We ran LAK on r2SCAN geometries on CdTe (F-43m) with Br replacing 6.25% of the Te atoms (9.0×10²⁰ cm⁻³) (periodic dopant array, charge state q = 0, cell fixed to the undoped r2SCAN+rVV10 lattice, no SOC) (remark: not checked against measurements) and found that its free-electron density normalized to the dopant density (n/N_dop) is 1. We ran r2SCAN meta-GGA on Zn2SnO4 (P4122) containing 7.7×10²⁰ cm⁻³ substitutional Ti on Zn sites (3.12% site fraction) (charge-neutral periodic doping, site bonded to 6 oxygen atoms, cell fixed to the undoped r2SCAN lattice, no spin-orbit interaction) (remark: not checked against measurements; one dopant per cell can't show mixed charge states) and found that its free-electron density normalized to the dopant density (n/N_dop) is 1. We ran TASK on r2SCAN geometries on BAs (F-43m) at 3.12% S occupancy of the As site (1.1×10²¹ S atoms per cm³) (periodic neutral impurities, r2SCAN lattice of the undoped host, spin-orbit coupling neglected) (remark: not checked against measurements) and found that its free-electron density normalized to the dopant density (n/N_dop) is 1. When ZnO (space group P63mc) with 1.39% Lu occupancy of the Zn sites (5.9×10²⁰ Lu atoms per cm³) (periodic neutral impurities, r2SCAN lattice of the undoped host, spin-orbit coupling neglected) is calculated with LAK on r2SCAN geometries (remark: not checked against measurements), the free-electron density normalized to the dopant density (n/N_dop) is 1. We ran TASK on r2SCAN geometries on heavily sulfur-doped GaAlAs2 (P-4m2) with 6.25% arsenic-site substitution (1.4×10²¹ cm⁻³) (ordered alloy supercell, periodic charge-neutral doping, pristine r2SCAN lattice constants, SOC not included) (remark: not checked against measurements) and found that its free-electron density normalized to the dopant density (n/N_dop) is 1. We ran LAK on r2SCAN geometries on BP (F-43m) at 3.12% S occupancy of the P site (1.3×10²¹ S atoms per cm³) (periodic neutral impurities, r2SCAN lattice of the undoped host, spin-orbit coupling neglected) (remark: not checked against measurements) and found that its free-electron density normalized to the dopant density (n/N_dop) is 1. We ran LAK on r2SCAN geometries on MgZnO2, Pmc2₁ phase, with 12.5% of Mg replaced by In (2.6 × 10^21 cm^-3) (ordered alloy supercell, periodic charge-neutral doping, pristine r2SCAN lattice constants, SOC not included) (remark: not checked against measurements) and found that its free-electron density normalized to the dopant density (n/N_dop) is 1. When InAlP2 (P-4m2) with Te on 3.12% of the P sites (6.8×10²⁰ cm⁻³) (ordered alloy, periodic array of neutral dopants, at the undoped r2SCAN lattice, no spin-orbit coupling) is calculated with r2SCAN meta-GGA (remark: not checked against measurements), the free-electron density normalized to the dopant density (n/N_dop) is 1.